Calculated properties

silicon, boron–chromium defect pair (B$_{Si}$–Cr$_{i}$), global-minimum configuration found for each charge state; hybrid DFT (HSE06) (remark: a charge isn't stable at this strain); formation energy shift for q = +1 at E$_{F}$ = E$_{V}$ under +2% in-plane biaxial strain on (001), energetically preferred orientation: 229 meV